DFT results

Calculations on C26H24CuN6O6 (P-1) with r2SCAN+rVV10 yield a magnetic moment per atom of 0.02 μB/atom. With r2SCAN meta-GGA, we obtain for the Sc-Co-Sn compound ScCoSn₄ (I4/mcm, tetragonal) a magnetic moment per atom of 0.00 μB/atom. Calculations on MgFeO3 (R-3) with r2SCAN+U yield a magnetic moment per atom of 0.00 μB/atom. Calculations on the potassium cadmium plutonium sulfide K₂CdPuS₄ (P2/m, monoclinic) with r2SCAN+rVV10 yield a magnetic moment per atom of 0.50 μB/atom.